Computed values

* ScAgSe2(10-10) slab (space group P-3m1), 10.0 Å thick: r2SCAN EA 4.50 eV